Simulation summary

formula & space group & case & theory & remark & result \\
\hline
Ac3IrC4 & C2/m & (100) surface & r2SCAN+rVV10 & - & workfunction 3.00 eV \\
Be5TiN4 & Pbcm, no. 57 & - & r2SCAN meta-GGA & - & magnetic moment 0.00 μB per atom \\
Mn2FeN3(001) & C2/c, no. 15 & - & r2SCAN meta-GGA & - & surface formation energy 1.26 J/m² \\
β-gallium(III) oxide & - & - & HSE06 with spin-orbit coupling where it matters, at 300 K & - & density of states effective mass for electrons m_de with the HSE06 hybrid functional 0.27 m_0 \\
Li31MnO8SCl15 & P4mm & - & PBE0 & the magnetic order is undecided & maximum atomic magnetic moment μ_max 4.01 Bohr magnetons; magnetization 0.08 T \\
Mg26BeO27 & Fm-3m, no. 225 & - & r2SCAN+rVV10 & - & rigidity modulus 135 GPa; Young modulus 321 GPa \\
Co2Pd2Te5Se & Pmmn & - & a learned potential, on a structure that the potential relaxed and DFT didn't & - & MLIP-relaxed volume (no DFT relaxation) 21.76 Å3/atom; E_f (MLIP energy and geometry, not DFT-relaxed) -0.228 eV atom⁻¹; ML-potential decomposition energy (negative if stable, structure relaxed by the potential and not by DFT) 116 meV/atom \\
TiSn4Ge3O12 & I-42d & - & r2SCAN meta-GGA & - & mass density 4.75 g/cm3; energy relative to the most stable decomposition products 154 meV/atom; atomization energy per atom 4.91 eV atom⁻¹ \\
NbFeRuAl & F-43m & - & HSE06 hybrid DFT & - & theoretical smallest valence-to-conduction band separation at the same k-point 0.77 eV; theoretical E_g (with SOC) 0.76 eV \\
Li15CuNi4(PO4)8 & P1 & gap: HSE06, wavelength: 589, thickness: 500 & r2SCAN+U & - & theoretical Kane energy at the minimum direct band gap 0.02 eV \\
Tl3InZr2O10 & Pmn21, no. 31 & - & r2SCAN meta-GGA & - & volume 13.7 Å3/atom \\
SrCaLaTaO6 & P21, no. 4 & - & HSE06 hybrid DFT & - & theoretical smallest valence-to-conduction band separation at the same k-point 5.97 eV; mass density 6.41 g/cm3; energy relative to the most stable decomposition products -20 meV/atom \\